compound & symmetry & case & method & result \\
\hline
Ni$_{2}$GeSi & No. 31 & (100) surface, 8.4 Å slab & PBEsol & specific surface energy 1.93 J/m² \\
MgO & - & (001)-cut slab, t ≈ 8 Å, outermost Mg atoms replaced with Ni & PBEsol & average nearest-neighbor distance ⟨d$_{NN}$⟩ 2.058 Å; thickness d from the bottommost to the topmost atom 6.291 Å; substituent–host NN distance in the slab 2.061 Å \\